Pb3SnSeSTe2 in Pm, Pm order with 20% unlike pairs; Hartree-Fock (remark: doubtful: it includes the strain energy of another functional's geometry); energy relative to the Pm order with 40% unlike pairs 9.698 meV/atom